Calculated properties

r²SCAN run on F at the coincidence interface of Rh(111) with N-terminated WC-type TaN(0001), most stable site, one solute atom per 1.00 nm², matched at 16:13 surface cells, rotated by 13.9°, TaN strained by 1.5% and 1.5% (remark: an idealized interface, with no sites tried inside the TaN) finished: shortest F-Rh distance from the solute = 2.25 Å, shortest F-N distance from the solute = 2.63 Å, Bader charge of the F solute = -0.68 e, Voronoi volume of the F solute = 13.2 Å³